Computed values

At the DFT (PBEsol) level, Pb3Cd2S4Se [R3m] shows an electron effective mass of 0.16 m_e. According to DFT (PBE), CaMgZnN2 [P2/c, No. 13] has a transverse speed of sound in a polycrystal of 4.303 km/s and an elastic Debye temperature of 602.7 K. At the DFT (PBE) level, Fe8Co5Pd3 [Cmm2, No. 35] (+3% (001) biaxial strain) shows a lattice constant a of 5.689 Å, a lattice constant b of 8.663 Å, a lattice constant c of 8.360 Å, a density of 8.550 g/cm³, a mean distance to the nearest neighbour of 2.451 Å and a shortest distance from Fe to its first shell of neighbours of 2.392 Å. Experiment gives CuGaS2 (I-42d) a band gap of 2.38 eV (chalcopyrite, 298 K). At the HSEsol level, chalcopyrite copper gallium sulfide (I-42d symmetry prior to optimization) shows a calculated smallest direct gap of 1.888 eV. According to DFT-LDA, ordered Ta0.5Nb0.5P [Imm2, No. 44] (-0.5% (010) biaxial strain) has a volume of 15.2 Å³/atom. According to PBEsol+D3(BJ), Sr6N2BiP [Fm-3m, No. 225] has a volume of 25.5 Å³/atom. According to DFT (PBE), Mn2FeCo3Ni6 [Pmm2, No. 25] (+0.8% (001) biaxial strain) has a longest distance from Mn to its first shell of neighbours of 2.545 Å and a strain normal to the (001) plane of -0.860 %. According to optB88-vdW, hcp ruthenium (+1% (0001) biaxial strain) has a density of states within about 0.2 eV of the Fermi level of 0.838 states/eV per atom, a mean Fermi velocity of 6.615 10⁵ m/s, an energy relative to the unstrained cell of 5.282 meV/atom and a mean in-plane stress, positive in tension of 5.820 GPa.